Calculated properties

When an O atom (bonded to 3 In and 1 Zn; 2.70 Å from the defect) at an O vacancy holding one H (charge +1; as H on metal; the missing O was bonded to 2 In, 1 Ga and 1 Zn; nearest metals Ga at 1.7 Å, In at 2.2 Å, In at 2.3 Å, Zn at 2.7 Å and Ga at 3.2 Å) in amorphous oxide with a metal composition of In:Ga:Zn = 3:1:1 is calculated with r²SCAN (remark: such values missed their lab check; a learned potential made the glass; includes a lasting rearrangement of the glass), the quadrupole coupling C_Q of ¹⁷O is 2.96 MHz and the field-gradient asymmetry η is 0.51.

We ran PBE0-D3(BJ)/SMD//B3LYP-D4 on the aqueous cleavage of the Ge-O bond of Ge(GeH3)3-OH (a cluster model of germanium) by OH⁻ (3 further explicit waters, etchant at 1 mol/L, associative path) (remark: this method missed its lab check) and found that its Gibbs energy of the reactant complex relative to the separated reactants (25 °C) is 9.0 kJ/mol, its Gibbs energy of the intermediate relative to the separated reactants (adduct, 25 °C) is 39.5 kJ/mol, its Gibbs energy of the second transition state relative to the separated reactants (Ge-O breaks and H transfer, 25 °C) is 37.5 kJ/mol and its Gibbs energy of the product complex relative to the separated reactants (25 °C) is 7.4 kJ/mol.

When the reaction AlMe3 → AlMe2* + Me* (dissociative adsorption) on bare MgO(100) (1.41 nm² cell) is calculated with rev-vdW-DF2//r²SCAN+rVV10 (remark: not checked against measurements), the adsorption energy before reaction (negative if bound) is -1.66 eV and the reaction energy (from the separated reactants to the product) is 0.30 eV.

When dissociative electron attachment to gas-phase MnBr(CO)₃ yielding Mn(CO)₃⁻ + Br is calculated with CCSD(T)//ωB97X-D3(BJ) (remark: not checked against measurements; some of this molecule's thresholds have a large triples correction; a ground state's spin is unsure), the thermochemical threshold energy at 0 K is 2.66 eV.

When an O atom (bonded to 2 Ga and 1 Zn at 1.88 to 1.92 Å) in amorphous Ga-Zn-O with Ga:Zn = 1:5 (defect-free, quenched sample 4) is calculated with r²SCAN (remark: such values missed their lab check; a learned potential made the glass), the quadrupole coupling C_Q of ¹⁷O is 4.74 MHz and the field-gradient asymmetry η is 0.70.

We ran RPBE on bulk diffusion of Sc in Rh (remark: the same calculation in r2SCAN missed its lab check) and found that its energy of the substitutional Sc above the most stable state of Sc there is 0.00 eV and its energy of the pair of substitutional Sc and a vacancy on Rh sites above the most stable state of Sc there is 1.59 eV.

We ran r²SCAN+rVV10 on rev-vdW-DF2 geometries on an ordered monolayer of the phosphonic acid C8H19O3P (R-PO(OH)2 → RPO3* + H2, R = octyl) on adsorbate-free Pt(111) surface (3.75 molecules per nm², 1 per cell) (remark: this kind of calculation missed its lab check; such changes were mostly too negative) and found that its change in work function on coating is -1.34 eV.

When the reaction Ru(C6H6)(tmm)* → Ru(cyclo[CCHCHCHCHCH])(tmm)* + H* on Ru(0001) precovered with 10.1 H per nm² (1.59 nm² cell, tmm: trimethylenemethane) is calculated with RPBE//rev-vdW-DF2 (remark: the barrier may be too high, as the path starts above the reactants' lowest state; the search may have missed a lower arrangement of the layer), the energy of the transition state less that on the clean surface, both relative to the gas is 0.06 eV.

We ran GGA-PBEsol on the Si vacancy on Si/Ti-terminated C54 TiSi2(100) (ideal cut, with a the shortest axis and c the longest) (remark: the same calculation in r2SCAN missed its lab check on pure metals' adatoms; its lowest form is Si vacancy plus Si on Ti's site plus Ti on Si's site; a lower path may exist; may depend on the cell's size; this ideal face wouldn't be stable in equilibrium) and found that its migration barrier (across [0-11]) is 1.27 eV and its saddle-point energy relative to the unreconstructed defect (across [0-11]) is 0.94 eV.

We ran ωB97M-V//r²SCAN+rVV10 on the ligand transfer O* + NbF5 → O-NbF4* + F*, which hands F to a top In atom (originally bonded to 5 O) on pristine bixbyite In₂O₃(111) surface (1.78 nm² cell) (remark: not checked against measurements; a halogen has also taken the site of a surface O) and found that its reaction energy (from the separated reactants to the product, at the best site found) is -2.22 eV.

When outward diffusion of N at the Si/Ti-terminated Ti5Si3(0001) surface (the most weakly bound atom of an adsorbed layer of 4.2 N atoms/nm² (2 per cell), with the others left on the surface, from its most stable site 2.15 to 4.3 Å deep to that up to 2.15 Å deep) is calculated with rev-vdW-DF2 (remark: not checked against measurements), the overall barrier (without zero-point energy) is 3.40 eV, the zero-point correction to the barrier is -0.02 eV and the rate prefactor (300 °C) is 7e+12 s⁻¹.

When a Zn atom (bonded to 4 O; 2.88 Å from the defect) at interstitial H (charge -1; as a hydroxyl; nearest metals Zn at 2.3 Å, Ga at 2.4 Å, Zn at 2.9 Å, Ga at 2.9 Å and Ga at 3.1 Å) in amorphous Ga-Zn oxide (Ga:Zn = 2:1) is calculated with LAK on r²SCAN geometries (remark: such values missed their lab check; a learned potential made the glass; metals trap two of the electrons; includes a lasting rearrangement of the glass), the quadrupole coupling C_Q of ⁶⁷Zn is -26.1 MHz.

We ran G0W0@ωB97X-D3(BJ)//ωB97X-D3(BJ) on gaseous ZnH(OtBu) (name: (tert-butoxo)hydridozinc) (remark: not checked against measurements) and found that its binding energy of occupied level 8 (counted from the highest, with levels of like energy grouped) is 14.0 eV, its binding energy of occupied level 9 (counted from the highest, with levels of like energy grouped) is 15.3 eV, its binding energy of occupied level 10 (counted from the highest, with levels of like energy grouped) is 15.4 eV, its binding energy of occupied level 11 (counted from the highest, with levels of like energy grouped) is 15.4 eV, its binding energy of occupied level 12 (counted from the highest, with levels of like energy grouped) is 17.2 eV and its binding energy of occupied level 13 (counted from the highest, with levels of like energy grouped) is 17.3 eV.

When (Zn, W) co-doped monoclinic Hf₀.₅Zr₀.₅O₂ (P21/c) with 6.25% Zn and 6.25% W on the cation sites (stress-free, one quasi-random Hf14Zr14Zn2W2O64 cell) is calculated with HSE06 on r²SCAN+rVV10 geometries (remark: not checked against measurements), the highest filled level relative to the polar Pca21 phase's (aligned at the anions) is -0.03 eV and the lowest empty level relative to the polar Pca21 phase's (aligned at the anions) is -0.04 eV.

We ran r²SCAN+rVV10 on polar orthorhombic (Pca21) Hf₀.₅Zr₀.₅O₂ with Ho on 12.5% of the cation sites and compensating vacancies on 3.12% of the O sites (stress-free, one quasi-random Hf14Zr14Ho4O62 cell, single domain, axis 1 the long one and 3 along the polarization as counted from fluorite) (remark: not checked against measurements; functionals disagree widely) and found that its piezoelectric constant d33 is -1.3 pm/V and its piezoelectric constant d33,f of a clamped film (along c) is -1.77 pm/V.

When polar orthorhombic ZrO₂ with Sn substituting for 6.25% of the cations ((001) film at 0% biaxial strain, one quasi-random Zr30Sn2O64 cell, uniform polarization reversal with oxygen crossing the cation planes, through Pbcm) is calculated with r²SCAN (remark: not checked against measurements), the switching barrier is 146.9 meV per formula unit, the energy of the reversed state relative to the start, with the dopants left in place is 0.2 meV per formula unit and the spontaneous polarization (half the charge switched along c) is 71.0 μC/cm².